DFT results

conversion of adsorbed Ru(cymene)(chd) into adsorbed Ru(cyclo[C(C(CH₃)₂)CHCHC(CH₃)CHCH])(chd) and adsorbed H on Ru(0001) precovered with 5.7 CO per square nanometre, 1.59 nm² cell, chd: 1,3-cyclohexadiene, cymene: p-cymene by RPBE//rev-vdW-DF2 (remark: the reactant is unbound in this method, so this means little) → transition-state energy relative to the adsorbed reactant 0.99 eV
gas-phase dissociative electron attachment e⁻ + WCl4(OiPr)2 → WCl3(OiPr)2⁻ + Cl by PBE0-D3(BJ)//ωB97X-D3(BJ) (remark: not checked against measurements) → thermochemical reaction threshold ΔE(0 K) 0.48 eV
InMe3 adsorbed on AlN(0001), with three F for every four top Al atoms, coverage 1.00 per nm², reacted: split into InC2H6 (on Al and F) and CH3 (on Al), 1 In-C bond opened by rev-vdW-DF2//r2SCAN+rVV10 (remark: not checked against measurements; the slab has an unscreened polarization field; other products may be lower) → E_ads for reactive adsorption from the gas phase (negative if exothermic) -2.86 eV
S-substituted polar orthorhombic ZrO₂ (Pca2_1) with S on 1.56% of the anion sites, σ = 0, Zr₃₂O₆₃S supercell by HSE06 on r2SCAN+rVV10 geometries (remark: not checked against measurements) → computed bandgap (counting any defect levels) 4.49 eV
Si₂CN₄ [No. 41], substitutional tungsten on the silicon site (W_Si) by DD-RSH-CAM (remark: spin-orbit coupling matters here, and is left out; less sure for a partly filled d or f shell; the carriers may be the host's own; a charge may not be stable) → transition level ε(−1/0) measured from the VBM 5.22 eV, transition level ε(−1/0) measured down from the CBM 2.23 eV, transition level ε(−3/−1) measured from the VBM 6.26 eV, transition level ε(−3/−1) measured down from the CBM 1.20 eV, transition level ε(−4/−3) measured from the VBM 6.66 eV, transition level ε(−4/−3) measured down from the CBM 0.80 eV
β-Si₃N₄ (0001) with surface densities of 6.0 nm⁻² for NH₂ and 6.0 nm⁻² for NH, C atom (in C2H10HfN3; bonded to 3 H and N; one of 2 alike) of the adsorbed product of the step N-Hf(NH2)(NMe2)2* + NH3 → N-Hf(NH2)2(NMe2)* + HNMe2 (earlier: Hf(NMe2)4 binds at N-H and loses NMe2 as HNMe2, then NH3 replaces the grafted group's NMe2 with NH2, releasing HNMe2), adsorbate coverage of 0.67 per nm² by r2SCAN ΔSCF on r2SCAN+rVV10 geometries (remark: not checked against measurements; the product may have lower forms) → C 1s core-level shift (CLS) vs. C bonded to 3 H and N in gas-phase TDMAH, averaged over 8 such atoms -1.78 eV, initial state contribution to the C 1s XPS shift relative to C bonded to 3 H and N in Hf(NMe2)4 vapour, mean of 8 such atoms -0.92 eV, final-state part of the C 1s binding-energy shift vs. the mean of 8 C atoms bonded to 3 H and N in gas-phase Hf(NMe2)4 -0.86 eV
AlRu [No. 221], randomly distributed substitutional Zr on Al sites, concentration 24% on the aluminum sublattice, 11.8 per 100 sites overall by PBEsol → density of states at the Fermi level 0.78 states/(eV atom)
zinc-blende SiGe [No. 216], substitutional technetium on the silicon site (Tc_Si), an ordered alloy, charge 0, spin 1/2, about D2d symmetry, nucleus: Si with 4 Ge at 2.40 Å, 7.84 Å from the atom with the most spin, mean of 4 alike by r2SCAN on HSE06 geometries → site spin magnetisation (Voronoi-cell integration) 0.002 electrons
In-Ga-Zn oxide (amorphous, 3:2:1 metal atomic ratio), O atom (bonded to 3 In and 1 Ga; 3.86 Å from the defect) at interstitial H (charge +1; as a hydroxyl; nearest metals Ga at 2.5 Å, In at 2.7 Å, Zn at 2.8 Å, Ga at 3.1 Å and In at 3.1 Å) by HSE06 on r2SCAN geometries (remark: such values missed their lab check; a learned potential made the glass; includes a lasting rearrangement of the glass) → C_Q (e²qQ/h) of ¹⁷O 3.39 MHz
amorphous Si2N2O, reaction Si-N + H2S → Si-SH + H-N of one molecule with one Si-N bond, at one 1.72 Å bond picked for a low transition state, with the attacked Si bonded to 1 O and 3 N, and the leaving N to 3 Si at angles of 87° and 122° to the bond by rev-vdW-DF2 on r2SCAN+rVV10 geometries (remark: barely checked against measurements; a learned potential made the glass; probably about 0.2 eV too low, to judge by coupled cluster on molecules; the attacked bond doesn't fully break) → barrier height ΔE‡ relative to the infinitely separated molecule and glass 1.17 eV, activation barrier ΔE‡ referenced to the molecule's most stable precursor state at the bond 0.79 eV
H_Al in RhAl(110) (Al/Rh-terminated, site depth 4.3 Å), H at the side of the vacancy, vacancy formation included by rev-vdW-DF2 → signed vertical distance of H above the clean slab's top atoms -3.25 Å, H displacement from the ideal lattice site 1.06 Å, distance between H and the closest Rh atom 1.74 Å, partial charge on H from Bader analysis -0.09 e, largest shift in a host atom's position 0.08 Å
outdiffusion of atomic fluorine at the nickel/silicon-terminated NiSi(111) surface, axes b < a < c, F adlayer of 10.4 atoms/nm² (8 per cell), minimum-energy site ≤ 2.15 Å deep → minimum-energy surface site, for the most weakly bound atom with the rest left on the surface by r2SCAN+rVV10 on rescaled rev-vdW-DF2 geometries (remark: not checked against measurements; metastable, as a structure with another adatom moved lies lower; the saddle leads to a state with another adatom moved) → overall activation barrier Ea (not ZPE-corrected) 0.26 eV
monoclinic HfO₂ [No. 14], zirconium–titanium defect pair (Zr_Hf–Ti_Hf), charge -2, spin 1, about C1 symmetry, nucleus: Zr with 7 O at 1.96 to 2.31 Å, part of the defect, 3.91 Å from the atom with the most spin by HSE06 (remark: hardly checked against measurements for such a metal; the isotropic part lacks core polarization) → anisotropic component (A∥ − A_iso)/2 of the ⁹¹Zr hyperfine tensor 0.42 MHz
CF₃C(O)₂CC(CF₃)O(ads) → CC(CF₃)O(ads) + CF₃C(O)O(ads) on Ir(100) by r2SCAN+rVV10//rev-vdW-DF2 (remark: not checked against measurements) → surface reaction energy ΔE, each adsorbate in its own cell -0.47 eV
bare Cu(111) surface, band of the umbrella of CH3 bonded to Si (3 modes per cell) at the reacting site after the step SiMe3(NMe2) → SiMe3* + NMe2*, 0.9 nm² supercell by rev-vdW-DF2 (remark: not checked against measurements; the product may have lower forms) → infrared band strength per cell for out-of-plane polarisation 0.6 km/mol
In-Ga-Zn oxide (amorphous, 1:4:1 metal atomic ratio), Zn atom (bonded to 4 O; 3.72 Å from the defect) at interstitial H (charge -1; as a hydroxyl; nearest metals Ga at 2.4 Å, Ga at 2.5 Å, Ga at 2.6 Å, Ga at 3.0 Å and In at 3.1 Å) by r2SCAN (remark: not checked against measurements; a learned potential made the glass; metals trap two of the electrons, and in HSE06 such forms are almost never as stable as charge +1; without the cell's charged background, about 0.2 eV higher per unit of positive charge; with the core hole its sign may differ) → initial-state Zn 1s core-level shift (CLS) from the mean Zn binding energy in the defect-free film -0.28 eV, Zn 1s BE shift (initial state only, same atom, defective minus pristine) -0.05 eV
InP [No. 216], primary P recoil, E_PKA = 17.2 eV, one run, T = 0 K, 144 atoms, CN = 4 (In), initial velocity ≈3° off [110] and 33° off the PKA→bonded neighbor vector, impact parameter b = 0.2 Å to P 4.2 Å ahead by r2SCAN molecular dynamics → primary knock-on atom (PKA) kinetic energy Ek at a simulation time of 4.38 fs 16.06 eV, primary knock-on atom (PKA) kinetic energy Ek at a simulation time of 5.5 fs 15.35 eV, primary knock-on atom (PKA) kinetic energy Ek at a simulation time of 7.84 fs 13.36 eV, primary knock-on atom (PKA) kinetic energy Ek at a simulation time of 11.73 fs 9.72 eV, primary knock-on atom (PKA) kinetic energy Ek at a simulation time of 17.72 fs 9.38 eV, primary knock-on atom (PKA) kinetic energy Ek at a simulation time of 26.26 fs 9.86 eV
monoclinic ZrO2 [P21/c], N on O's site next to Ti on Zr's site, charge +2, spin 1/2, on the O site with 3 Zr at a mean 2.09 Å, about C1 symmetry, nucleus: Zr with 7 O at 2.02 to 2.29 Å, 3.07 Å from the atom with the most spin by r2SCAN on HSE06 geometries (remark: hardly checked against measurements for such a metal; the isotropic part is numerically unsure by about 3 MHz; the isotropic part lacks core polarization; in a test radical the isotropic part was over 25% off the all-electron value) → isotropic hyperfine parameter a for zirconium-91 -19.6 MHz
S substituting for Si at the coincidence interface of B20 CoSi(001) with bcc Ta(110), one solute atom per 1.15 nm², matched at 6:15 surface cells, rotated by 1°, Ta strained by 2.7% and -3.2% by r2SCAN (remark: not checked against measurements; an idealized interface, with no sites tried inside the Ta; r2SCAN probably overstates its magnetism; the host has moments that may be an artifact; the interface was relaxed in a higher electronic state) → lowest segregation energy, referenced to a substitutional site in bulk CoSi (negative values favour segregation) -1.80 eV
Bi₃SbTe₆ [No. 166], substitutional germanium on the tellurium site (Ge_Te), chemically ordered alloy, 6c position with a first shell of 3 Bi at a mean radius of 3.07 Å by HSE06 (remark: a charge may not be stable; a further charge may be stable; this method missed its lab check) → maximum stable charge state, q_max 4 e, lower limit of the stable charge states -2 e
product complex of the gas-phase protolysis Rh(MeCp)(chd) + N2H4 → Rh(NH2NH)(chd) + MeCpH, singlet; MeCpH: 1-methylcyclopentadiene, chd: 1,3-cyclohexadiene by PW6B95-D3(BJ)//ωB97X-D3(BJ) (remark: not checked against measurements) → enthalpy at 298 K with respect to the infinitely separated reactants 103.4 kJ/mol
rutile SnO₂ [No. 136], substitutional iron on the tin site (Fe_Sn), defect conc. 1E20/cm3, q = -1, 5 unpaired e⁻, directional avg., excl. free-carrier scattering by HSE06 (partly with r2SCAN force constants) + T-matrix and Boltzmann transport (remark: the same calculation in r2SCAN missed its lab check on dopants that give free carriers; the defect's scattering is probably a little low; leaves out scattering by the defect's spin or reorientation) → lattice contribution to thermal conductivity at 300 K including boundary scattering with Lb = 20 nm 11.7 W m⁻¹ K⁻¹, lattice contribution to thermal conductivity at 300 K including boundary scattering with Lb = 100 nm 22.3 W m⁻¹ K⁻¹, lattice contribution to thermal conductivity at 300 K including boundary scattering with Lb = 1000 nm 35.0 W m⁻¹ K⁻¹
In-Ga-Zn oxide (amorphous, 2:3:1 metal atomic ratio), O atom (bonded to 2 In and 2 Ga at 1.87 to 2.41 Å), quenched sample no. 5, free of defects by r2SCAN (remark: such values missed their lab check; a learned potential made the glass; the sign means little, as η is near 1) → C_Q (e²qQ/h) of ¹⁷O 2.69 MHz, quadrupolar asymmetry 0.98
heteroepitaxial Si₀.₅Ge₀.₅ on Si(001) constrained to the substrate's in-plane lattice constant, Si atom (bonded to 2 Si at 2.33 Å and 2 Ge at 2.38 to 2.39 Å; 2.7 Å from the defect's centre; 7.8 Å into the Si0.5Ge0.5 from the interface) at interstitial H (charge -1; 7.5 Å into the Si0.5Ge0.5 from the interface) in a stack by r2SCAN ΔSCF on HSE06 geometries (remark: atoms' shifts narrowly missed their lab check; one small model of the interface; the frozen core made Si's shifts 12% too large in test molecules) → ΔBE (Si 2p, same atom, with defect minus without) -0.42 eV